DFT results

[a calculation of masses (PBEsol's bands fitted to HSE06's, without spin-orbit coupling)] Ca3AsBr3 (space group Pm-3m): complexity factor of the electrons in HSE06 = 3.7, density-of-states mass of the electrons in HSE06 = 1.14 mₑ, electron mass in HSE06, in the lightest direction = 0.48 mₑ, electron mass in HSE06, in the heaviest direction = 0.48 mₑ, least vertical distance from the electrons' band to the next, near its edge, in HSE06 = 0.00 eV, assured complexity factor of the electrons in HSE06 = 3.7
[HSE06] Ba2ZnN2 (space group I4/mmm, no. 139): complexity factor of the electrons in HSE06 = 2.7, density-of-states mass of the electrons in HSE06 = 1.23 mₑ, electron mass in HSE06, in the lightest direction = 0.36 mₑ, electron mass in HSE06, in the heaviest direction = 1.06 mₑ, least vertical distance from the electrons' band to the next, near its edge, in HSE06 = 1.34 eV, assured complexity factor of the electrons in HSE06 = 2.7
[HSE06] RaBaZnN2 (space group C2/m, no. 12): complexity factor of the electrons in HSE06 = 2.3, density-of-states mass of the electrons in HSE06 = 1.52 mₑ, electron mass in HSE06, in the lightest direction = 0.59 mₑ, electron mass in HSE06, in the heaviest direction = 2.09 mₑ, least vertical distance from the electrons' band to the next, near its edge, in HSE06 = 0.40 eV, assured complexity factor of the electrons in HSE06 = 2.3
[a calculation of masses (PBEsol's bands fitted to HSE06's, without spin-orbit coupling)] Sr2BeSb2 (space group Ibam, no. 72): complexity factor of the electrons in HSE06 = 1.2, density-of-states mass of the electrons in HSE06 = 0.76 mₑ, electron mass in HSE06, in the lightest direction = 0.42 mₑ, electron mass in HSE06, in the heaviest direction = 1.15 mₑ, least vertical distance from the electrons' band to the next, near its edge, in HSE06 = 0.33 eV, assured complexity factor of the electrons in HSE06 = 1.2
[a calculation of masses (PBEsol's bands fitted to HSE06's, with spin-orbit coupling)] TlBr (space group Cmcm): complexity factor of the electrons in HSE06 = 2.3, density-of-states mass of the electrons in HSE06 = 0.58 mₑ, electron mass in HSE06, in the lightest direction = 0.31 mₑ, electron mass in HSE06, in the heaviest direction = 0.35 mₑ, least vertical distance from the electrons' band to the next, near its edge, in HSE06 = 0.39 eV, assured complexity factor of the electrons in HSE06 = 2.0
[a calculation of masses (PBEsol's bands fitted to HSE06's, without spin-orbit coupling)] MgGe2As2S2 (space group P-3m1, no. 164): complexity factor of the electrons in HSE06 = 8.3, density-of-states mass of the electrons in HSE06 = 1.29 mₑ, electron mass in HSE06, in the lightest direction = 0.26 mₑ, electron mass in HSE06, in the heaviest direction = 0.56 mₑ, least vertical distance from the electrons' band to the next, near its edge, in HSE06 = 0.61 eV, assured complexity factor of the electrons in HSE06 = 8.3
[HSE06] CaGa2N2 (space group P6_3/mmc, no. 194): complexity factor of the electrons in HSE06 = 1.0, density-of-states mass of the electrons in HSE06 = 0.21 mₑ, electron mass in HSE06, in the lightest direction = 0.17 mₑ, electron mass in HSE06, in the heaviest direction = 0.25 mₑ, least vertical distance from the electrons' band to the next, near its edge, in HSE06 = 1.13 eV, assured complexity factor of the electrons in HSE06 = 1.0
[HSE06] Ca2ZnN2 (space group I4/mmm, no. 139): complexity factor of the electrons in HSE06 = 8.5, density-of-states mass of the electrons in HSE06 = 4.95 mₑ, electron mass in HSE06, in the lightest direction = 0.80 mₑ, assured complexity factor of the electrons in HSE06 = 8.5, assured density-of-states mass of the electrons in HSE06 = 4.95 mₑ, complexity factor of the holes in HSE06 = 1.6